Simulation summary

| Compound | Symmetry | Case | Method | Theoretical band gap [eV] | experiment |
|---|---|---|---|---|---|
| F₆K₂Li | No. 189 | - | DFT-r2SCAN | 0.00 | - |
| delafossite YCuO2 | R-3m | -1.2% biaxial strain in the (10-10) plane | DFT-PBEsol | 2.52 | unstrained YCuO2 (phase not stated): optical gap = 3.5 eV |
| AlCu₄Y₅ | No. 123 | - | OFR2 | 0.00 | - |
| CsSnI3 | Cmcm | - | PBEsol0 | 3.04 | - |
| C₄Cl₃CoO₄Pb | No. 146 | - | TASK | 2.27 | - |
| C₇H₉N | No. 15 | under 6 GPa | SCC-DFTB+LJ (tight binding) | 4.08 | - |
| CrGaInO₆Sc | No. 146 | - | mBEEF | 2.60 | - |
| AlCa₂CrF₁₀ | No. 2 | under 6 GPa | HSE03 | 5.34 | - |
| CdH₆Mg₂ | No. 225 | using the Mg₂FeH₆ cell parameters | DFT-PBEsol | 0.00 | - |
| Cl₂Fe₂O₄Pb₃ | No. 139 | - | DFT-r2SCAN | 0.00 | - |
| C9H5N | P-1 | at 1 GPa | r2SCAN+D3(BJ) | 3.02 | - |
| Co₄Fe₃Ni₅ | No. 25 | +1.5% equibiaxial strain in (001) | DFT-PBEsol | 0.00 | - |